Computed values

When the (001) surface of Sr-La-Ni-Ru compound Sr2La4Ni7Ru5 (C2/m) (ISPIN = 1) is calculated with r2SCAN, the E_vac − EF is 2.2 eV.
We ran LDA on the (334) surface of SrCa2Be2ZnSi3 (Cmcm) and found that its E_vac − EF is 3.8 eV.
We ran r2SCAN on the β-W-type InNb3 (210) surface and found that its E_vac − EF is 4.1 eV.
We ran r2SCAN on the (100) surface of lanthanum platinum oxide La4Pt6O19 (Pn-3) and found that its E_vac − EF is 5.2 eV.